- Be2HgSe5Zn2 (space group #160), ε_[11-20] = -0.75%, uniaxial: HSE06 calculated energy gap 1.51 eV
- BrEu2P (space group #166), uniaxial [11-20] strain of +2%, laterally clamped: r2SCAN calculated energy gap 0.00 eV
- UTi2 (space group Fd-3m): HSEsol calculated energy gap 0.00 eV
- Co8Ir2NiRh (space group #5): PBEsol+DMFT calculated energy gap 0.00 eV
- I2Zn, nanosheet: HSE06@PBE calculated energy gap 2.87 eV
- Sb3ScSe6 (space group #166), 0% unlike-species pairs, R3m ordering: HSE06 calculated energy gap 0.54 eV
- Pb4Ga4GeS12 (space group P-421c): PBEsol calculated energy gap 2.13 eV [experiment: band gap = 2.35 eV (tetragonal, approximate)]
- Cu2KNaRb2Sb2 (space group #6): r2SCAN calculated energy gap 1.19 eV